Simulation summary

Q: What does revPBE+D3(BJ) give for Al3GaIn4S2Se6 [P3m1] (remark: doubtful: it includes the strain energy of another functional's geometry)?
A: The energy of mixing from In2Ga2SSe3 and In2Al2SSe3 in the P3m1 structure is -4.613 meV/atom.